Simulation summary

crystal	symmetry	functional	colour CIELAB (L*)	colour CIELAB (a*)	colour CIELAB (b*)	colour CIELAB (C*)
orthorhombic B7RuZr3	Cmcm	DFT (r2SCAN)	75	1	2	2